At the r²SCAN level, a single selenium impurity atom in Y3Pd2Si3 (yttrium palladium silicide) in Cmcm (remark: it replaces Si; with a chemical potential of -1.31 eV for the replaced atom) shows a dissolution energy from the elemental solute of -2.48 eV. According to r²SCAN, a neutral F vacancy defect in YSeO4F in C2/m (F-rich chemical potentials) has an unrelaxed defect formation energy of 6.53 eV and a total moment difference (final − initial) of 1 μB.